DFT results

* fergusonite lanthanum niobate (No. 15), point defect La_Nb: HSE06 hybrid DFT (remark: further charges may be stable) (0/2+) level relative to the valence band maximum 1.11 eV, (0/2+) level's depth below the conduction band minimum 4.26 eV, (2−/0) level relative to the valence band maximum 1.18 eV, (2−/0) level's depth below the conduction band minimum 4.19 eV